r²SCAN+rVV10 predicts that a shorted capacitor of tetragonal (P4mm) PbZr0.5Ti0.5O3 (001) between Ni(001) electrodes (17 cation planes thick, ending in PbO, ordered alloy, fcc Ni strained to fit the film, single domain, at the interface that the polarization points away from) (remark: not checked against measurements; an interface reacted) has an areal density of contacts from the film's O to the electrode's Ni of 15.7 per nm², a shortest length of contacts from the film's O to the electrode's Ni of 1.89 Å, a mean length of contacts from the film's O to the electrode's Ni of 2.00 Å, an areal density of contacts from the film's Pb to the electrode's Ni of 12.6 per nm², a shortest length of contacts from the film's Pb to the electrode's Ni of 2.75 Å and a mean length of contacts from the film's Pb to the electrode's Ni of 2.78 Å.
r²SCAN+rVV10 gives a shorted capacitor of tetragonal (P4mm) KNbO3 (001) between Ni-ended NiAl(001) electrodes (16 cation planes thick, ending in NbO2 below and KO above, CsCl-type NiAl strained to fit the film, abrupt single-domain model, polarized toward the top interface, at the interface that the polarization points away from) (remark: not checked against measurements) an areal density of contacts from the film's O to the electrode's Ni of 12.7 per nm², a shortest length of contacts from the film's O to the electrode's Ni of 1.92 Å, a mean length of contacts from the film's O to the electrode's Ni of 1.92 Å, an areal density of contacts from the film's Nb to the electrode's Ni of 25.4 per nm², a shortest length of contacts from the film's Nb to the electrode's Ni of 2.83 Å and a mean length of contacts from the film's Nb to the electrode's Ni of 2.84 Å.